Hg2As3I (C2/c, No. 15)
functional: r2SCAN+rVV10
volume: 26.7 Å^3/atom

La2Ni2Se (R-3m, No. 166)
functional: r2SCAN+rVV10
magnetic moment per atom: 0.08 μ_B/atom

NiPdAs (P-62m, No. 189)
functional: r²SCAN
shear elastic modulus: 26 GPa
Young modulus: 75 GPa

(AsCl3)(AsF3) (P-1, No. 2)
functional: r2SCAN+rVV10
theoretical density: 2.92 g/cm3
energy above the convex hull of competing phases: 19 meV/atom
cohesive energy of the solid: 3.17 eV atom⁻¹